Calculated properties

Ta on Ga's site in zinc-blende GaP (F-43m) (charge 0, spin 1, about Td symmetry, nucleus: Ta with 4 P at 2.42 to 2.43 Å, part of the defect and with the most spin) was studied in PBEsol on HSE06 geometries (remark: transition-metal guests' couplings missed their lab check; the orbital term is left out, and may be large; the isotropic part lacks core polarization), where its ¹⁸¹Ta anisotropic hyperfine parameter b (A∥ = a + 2b) equals 0.00 MHz.